First-principles data

According to r2SCAN, the (1 1 1) face of cubic zirconium carbide (ZrC) (Fm$\bar{3}$m) (16.3 Å slab, with a stepped cut in a cell of 6.66 × 6.66 Å at 60°, for the Zr atom 1.35 Å below the outermost atom) (remark: may depend on the slab's thickness; r2SCAN probably overstates the clean faces' magnetism) has a Bader charge of 1.64 e, a shortest Zr-C distance of 2.188 Å and an atomic magnetic moment of 0.08 μB.

At the rev-vdW-DF2//r2SCAN+rVV10 level, the reaction 1/2 H2(g) → H(surface) on 4H-SiC(0001), with one H on each top Si atom, after adsorbing 12.2 H per nm² (0.98 nm² cell) (remark: r2SCAN+rVV10 missed its lab check on metals; a rebuilt layer, which a real surface needn't reach; on the hexagonally stacked one of this polytype's two terraces) shows a mean reaction energy (from zero up to this coverage) of 0.20 eV and a mean reaction energy (from 8.1 per nm² up to this coverage) of 0.29 eV.

At the HSE06 ΔSCF on r2SCAN+rVV10 geometries level, an S atom (bonded to H and C, and to Si of the surface) of intact adsorbed EtSH on dried amorphous SiO$_2$ substrate with exposed, strained silicon sites and 1.4 × 10¹⁴ free OH groups per cm² (coverage 0.69 per nm²) (remark: not checked against measurements; one small patch, and a learned potential made the glass; the surface is metastable, as it has a lower form; at best metastable, as a reacted form is lower) shows a core-level S 2p3/2 binding-energy shift (relative to S bonded to H and C in gaseous EtSH) of 1.78 eV.

According to r2SCAN+rVV10, MoO2Cl2 adsorbed on a full inhibitor layer of benzenethiol (bound by PhSH → C6H5S* + ½ H2; 2.8 per nm²) on clean (100)-oriented TiN surface (1.78 nm² cell) (remark: not checked against measurements) has a molecular adsorption energy (negative if bound) of -1.56 eV.